First-principles data

According to DFT-PBEsol, the tetragonal Ag<sub>3</sub>MnSe<sub>4</sub>(100) surface (I-42m, tetragonal) (14.6 Å film) has a WF of 5.33 eV.
At the AM05 level, the orthorhombic AsHfRh(010) surface (Pnma, orthorhombic) (7.8 Å film) (remark: doubtful: it includes the strain energy of another functional's geometry) shows a surface energy per unit area of 2.12 J/m2.